Computed values

| formula | symmetry | system | theory | γ$_{surf}$ [J/m²] |
|---|---|---|---|---|
| Mg$_{2}$Cu$_{3}$Ge | P6$_{3}$/mmc, no. 194 | (11$\bar{2}$2)-oriented surface | r2SCAN | 1.31 |